First-principles data

rMS-RPBEl predicts that monoclinic Hg3 Se3 Te1 Zn1 (Cm) (remark: doubtful: it includes the strain energy of another functional's geometry) has a formation energy of -0.24 eV/atom.